r²SCAN+U gives CsMgUBr6 (space group No. 163) a calculated smallest direct gap of 2.51 eV and a calculated band gap in the presence of spin-orbit coupling of 2.21 eV.